Crystal, Symmetry, Method, Result
Mg14CoAlO16, Pmmm, r²SCAN+U shifted to the HSE06 gap, calculated onset above band gap 3.13 eV; onset of direct absorption at 10 per μm 6.19 eV; direct absorption at 589 nm 0.00 per μm; efficiency of an ideal solar cell 0.5 μm thick by direct absorption 0.3 %
tetragonal HfZrGe, I4/mmm, r²SCAN, mean Bader charge (Hf) 0.57 e; mean Bader charge (Zr) 1.35 e; mean Bader charge (Ge) -1.91 e
monoclinic CaAcTcN₄, P2₁/m, HSE, calculated least direct gap 2.66 eV; calculated band gap with spin-orbit coupling 2.53 eV; calculated least direct gap with spin-orbit coupling 2.66 eV
LaRhSn, P-62m, r²SCAN, mean interband ε2 from 800 to 2500 nm 22
orthorhombic GaRhSe₃, Pnma, r²SCAN+SOC, valence spin splitting 0.00 meV; valence spin splitting coefficient α 0.00 eV Å; conduction spin splitting 0.00 meV; conduction spin splitting coefficient α 0.00 eV Å
triclinic Mg₂MnTaO₆, P1, r²SCAN+U, "electrons per atom (filled shells, Mn 3d) 4.9; band centre from the valence band top (filled shells, Mn 3d) -3.75 eV; electrons per atom (filled shells, Ta 5d) 2.4; band centre from the valence band top (filled shells, Ta 5d) -4.82 eV; electrons per atom (filled shells, O 2p) 5.2; band centre from the valence band top (filled shells, O 2p) -3.34 eV"
monoclinic CsRbWSe₄, P2₁/m, r²SCAN+rVV10, quadrupole coupling size (Rb) 8.16 MHz; highest NQR line (Rb) 4.46 MHz; field gradient Vzz (W) -2.31 ×10²¹ V/m²; field gradient's asymmetry (W) 0.94
VO(SO4)·6H2O, P-1, r²SCAN+U+rVV10, elastic constant (C11) 55.4 GPa; elastic constant (C12) 33.1 GPa; elastic constant (C13) 23.7 GPa; elastic constant (C22) 59.7 GPa; elastic constant (C23) 15.4 GPa; elastic constant (C33) 34.1 GPa